First-principles data

Calculations on MoOCl4 on O-precovered Mo(110) (half monolayer, threefold hollows, 2×1 periodicity) (coverage 0.89 per nm², intact) with rev-vdW-DF2 (remark: partly dissociated, with a bond stretched by over 18%; at best metastable, as a reacted form is lower in r2SCAN+rVV10) yield a shortest bond from adsorbate O to surface Mo of 2.06 Å.